DFT results

Calculations on a Si vacancy near the SiO2/Si0.75Ge0.25(110) interface (Si0.75Ge0.25 strained to Si) (Si0.75Ge0.25 side of interface 2, d = 0.8 Å, NN = 1 O + 3 Si) with DFT-HSE06 (remark: one site in one model; includes a wider rearrangement of the stack; not converged with the cell's size; this method missed its lab check) yield a vertical charge transition level above the Si0.75Ge0.25 VBM (charge 0 → -1) of 1.10 eV, a Franck-Condon shift in the final state of the 0 → -1 charge transition of 0.20 eV, a vertical charge transition level above the Si0.75Ge0.25 VBM (charge -1 → 0) of 0.63 eV, a Franck-Condon shift in the final state of the -1 → 0 charge transition of 0.28 eV and a configuration coordinate displacement ΔQ for the 0/-1 transition of 4.6 amu^½ Å.
Calculations on Pt on Si's site near the interface of pseudomorphic Si0.75Ge0.25 on Si(001) (1.9 Å into the Si from interface 1, at a site bonded to 4 Si) with DFT-HSE06 (remark: one site in one model) yield a vertical charge transition level above the Si0.75Ge0.25 VBM (charge 0 → -1) of 0.75 eV, a Franck-Condon shift in the final state of the 0 → -1 charge transition of 0.12 eV, a vertical charge transition level above the Si0.75Ge0.25 VBM (charge -1 → 0) of 0.51 eV, a Franck-Condon shift in the final state of the -1 → 0 charge transition of 0.13 eV and a configuration coordinate displacement ΔQ for the 0/-1 transition of 2.2 amu^½ Å.